compound, symmetry, functional, V/N [Å3/atom]
cubic HfGe, "F-43m, No. 216", PET-OMAD-S (machine-learned potential), 27.2